First-principles data

1. SnGeSe₂ (P2₁/m), 2D sheet, 1L nanosheet: optB86b-vdW (remark: doubtful: it includes the strain energy of another functional's geometry) formation enthalpy -0.21 eV atom⁻¹
2. intermetallic CoCu₂Al₂ (I4mm): r²SCAN formation enthalpy -0.21 eV atom⁻¹
3. intermetallic Ta₃Sn (Pm3̄n): optB88-vdW formation enthalpy 0.00 eV atom⁻¹
4. Al₂SiSe (I4̄2d): LDA (remark: doubtful: it includes the strain energy of another functional's geometry) formation enthalpy -0.28 eV atom⁻¹
5. scandium niobium boride (ScNb₂B₄) (Immm): PET-OMAD-S (machine-learned potential) formation enthalpy -0.88 eV atom⁻¹
6. cesium gold phosphide (CsAu₂P) (Cmcm): MACE-MPA-0 (machine-learned potential) formation enthalpy -0.45 eV atom⁻¹
7. Ga₈As₅N₃ (I4/mmm): PBEsol formation enthalpy 0.30 eV atom⁻¹
8. TiNb₂Ni₃Cu₃Al₃ (Imm2): r²SCAN+rVV10 formation enthalpy -0.38 eV atom⁻¹
9. intermetallic AgCu₂ (I4/mmm): BEEF-vdW (remark: doubtful: it includes the strain energy of another functional's geometry) formation enthalpy 0.11 eV atom⁻¹
10. intermetallic Mn₂FeCo (I4̄m2): PBEsol (remark: doubtful) formation enthalpy -0.04 eV atom⁻¹
11. Ba2Zn (I4/mcm): PBEsol formation enthalpy -0.06 eV atom⁻¹
12. intermetallic TaRh₂ (Pnma): PET-OMAD-S (machine-learned potential) formation enthalpy -0.59 eV atom⁻¹
13. intermetallic Ni₆GaAl₅ (Cmmm): PBEsol formation enthalpy -0.63 eV atom⁻¹
14. LaH₂I (P3̄m1): rVV10 formation enthalpy -1.12 eV atom⁻¹
15. Y2IrSi2 (C2/m): vdW-DF-cx (remark: doubtful: it includes the strain energy of another functional's geometry) formation enthalpy -1.04 eV atom⁻¹
16. Na2ScSbSe4 (P2/m): PBEsol formation enthalpy -1.11 eV atom⁻¹
17. tantalum sulfide (Ta₅S₈) (C2/m), 2D sheet, 1L nanosheet: rev-vdW-DF2 formation enthalpy -1.17 eV atom⁻¹
18. zirconium tin selenide (ZrSnSe₄) (P2₁/m), 2D sheet, 1L nanosheet: rVV10 formation enthalpy -0.68 eV atom⁻¹
19. copper zinc oxide (CuZnO₂) (P3m1): PBEsol formation enthalpy -0.94 eV atom⁻¹
20. intermetallic W₃TaNb₂Pt₆ (C2/m): SCAN (remark: doubtful: it includes the strain energy of another functional's geometry) formation enthalpy -0.56 eV atom⁻¹
21. indium gallium arsenide (In₄GaAs₅) (I4̄m2): BEEF-vdW (remark: doubtful: it includes the strain energy of another functional's geometry) formation enthalpy -0.22 eV atom⁻¹
22. intermetallic Hf₂CuGa (Fm3̄m): HSE06 formation enthalpy -0.29 eV atom⁻¹
23. tungsten molybdenum telluride (WMoTe₄) (Cmm2): rev-vdW-DF2 (remark: doubtful: it includes the strain energy of another functional's geometry) formation enthalpy -0.06 eV atom⁻¹
24. strontium hafnium titanium oxide (Sr₄HfTiO₈) (Cmmm): SevenNet-0 (machine-learned potential) formation enthalpy -3.15 eV atom⁻¹